Calculations on tetragonal La₂NTeF (space group I4̄m2) (temp. 300 K) with r²SCAN yield a κ-weighted median phonon group velocity for transport along the least conductive direction of 1.8 km s⁻¹ and a median τ of heat-carrying phonons along the direction of lowest κ of 16 ps.